First-principles data

At the DFT-PBEsol level, LiNb3O8 (lithium niobium oxide) (C2/c) (remark: without LO-TO splitting) shows a top zone-centre optical mode of 877 cm⁻¹.